With LDA, we obtain for a (100)-oriented surface of AsBiSr₃ (space group Pmmn, orthorhombic) (film thickness 7.2 Å) (remark: doubtful) a workfunction of 3.87 eV.
Calculations on a neutral Mg-on-Zn antisite in Mg2Rh2Zn (space group P4/mbm) (40-atom cell, from the pure elements) with r2SCAN+SOC (remark: doubtful: it includes the strain energy of another functional's geometry) yield an E_f of 0.31 eV.
Calculations on CoCu₃NiPt₃ (space group C2, monoclinic) with PBEsol+DMFT yield a max. long-lived d moment (PM state) of 1.658 Bohr magnetons and an instantaneous d-shell moment (maximum over sites) of 1.892 Bohr magnetons.
Calculations on Sb substituting for Te (site 4 of 4) in TiGeTe4 (space group Cmc21) (1 in 24) with rVV10 yield a substitutional energy of 0.49 eV.
Calculations on a P dopant on a Se site in Al₂Se₄Te (space group I4/m, tetragonal) (site fraction 1/16) with r²SCAN yield a substitutional energy of 1.87 eV.
Calculations on neutral antisite Te on the Se sublattice (site 2 of 4) in a sheet of Hf₂PtSe₄Te₂ (27-atom host supercell) with r²SCAN yield a calculated largest gap near E_F of 0.362 eV and a calculated ε(lowest unoccupied) − ε(highest occupied) of 0.362 eV.
With HSE06, we obtain for a La dopant on a Nb site in Nb₃S₄ (space group P6₃/m, hexagonal) (site fraction 1/12) a substitutional energy of -0.43 eV.
Calculations on 1T-tantalum disulfide (space group P-3m1, trigonal) with HISS (remark: doubtful: the cell's symmetry or starting geometry may have kept it from a lower structure) yield a density of states within about 0.4 eV of the Fermi energy of 0.382 states/eV per atom.
Calculations on TaVPd2 (space group P4mm) with RPA@PBEsol (remark: doubtful: it includes the strain energy of another functional's geometry) yield a mixing energy relative to TaPd and VPd in the P4/nmm structure of 10.44 meV/atom.
With HSE06, we obtain for Ni₂PtRu (space group P4/mmm, tetragonal) a density of states within about 0.4 eV of the Fermi energy of 0.637 states/eV per atom.
Calculations on a (001)-oriented surface of HgK₂Te₂ (space group C2/m, monoclinic) (film thickness 8.4 Å) with PET-OMat-S (machine-learned potential) yield a surface energy σ of 0.06 J/m2.
Calculations on a (001)-oriented surface of Ga₅MnSc₆ (space group Immm, orthorhombic) (film thickness 13.9 Å) with HSE06 yield a workfunction of 4.01 eV.
Calculations on Ag substituting for Cd (next to 1 S and 3 Se) in Cd5HgS2Se4 (space group P3) (1 in 15) with HSE06 (remark: doubtful) yield a total magnetic moment per cell of 1 Bohr magnetons.
Calculations on the neutral H interstitial in AlGaN₃Sc (space group Cmc2₁, orthorhombic) (24-atom host supercell) with r²SCAN yield a max. displacement of host atoms of 0.352 Å.
With PBEsol0, we obtain for a neutral Se vacancy (next to 3 Cd and 1 Hg) in Cd3HgSe2Te2 (space group Pm) (32-atom cell) a calculated largest gap near E_F of 1.794 eV and a calculated ε(lowest unoccupied) − ε(highest occupied) of 1.794 eV.
With HSE06, we obtain for Sr substituting for Mg (site 2 of 2) in Mg2ScWO6 (space group R3) (1 in 8) (remark: doubtful: the cells may be in different spin or electronic states, so their differences needn't come from the stated change) a density of states within about 0.4 eV of the Fermi energy of 0.311 states/eV per atom.